## amorphous InGaZnO4, In atom (bonded to 6 O at 2.10 to 2.61 Å), defect-free, quenched sample 7
r2SCAN with semicore states results
remark: such values missed their lab check, which had only other elements; a learned potential made the glass
indium-115 quadrupolar coupling C_Q: -251 MHz

## OH-terminated α-cristobalite SiO<sub>2</sub>(101), 4.9 single SiOH/nm², reaction O-H* + AlMe3 → O-AlMe2* + CH4 (first ligand exchange), 1.63 nm² surface cell
HSE06-D3(BJ)//r2SCAN+rVV10 results
remark: not checked against measurements
binding energy before reaction (negative if bound): -1.11 eV
E<sub>rxn</sub> (separated products vs. separated reactants): -2.40 eV
energy of the separated products relative to the separated reactants, at the best site found: -2.65 eV
reaction energy excluding product desorption (separated reactants to adsorbed products): -2.58 eV
energy needed to release the adsorbed product into the gas phase: 0.18 eV